| Compound | System | Method | Remark | ¹⁷O quadrupole coupling C_Q (eQV_zz/h) [MHz] |
|---|---|---|---|---|
| amorphous InGaZnO4 | O atom (bonded to 1 In, 1 Ga and 2 Zn; 3.37 Å from the defect) at an O vacancy (charge +2; the missing O was bonded to 1 In, 1 Ga and 1 Zn; nearest metals In at 2.1 Å, Zn at 2.2 Å, Ga at 2.4 Å, Zn at 2.9 Å and Zn at 3.0 Å) | LAK on r2SCAN geometries | such values missed their lab check; a learned potential made the glass | 1.83 |